| formula | space group | case | method | wavenumber of the lowest-lying optical phonon at the Brillouin zone centre (negative if imaginary) [1/cm] |
|---|---|---|---|---|
| Y₂Ga₂AlN₅ | R3̄m | - | HSE06 | -137.7 |
| dicobalt carbide (Co₂C) | Pnnm | under uniaxial strain of -1.2% in the [100] direction | HSE06 | 143.8 |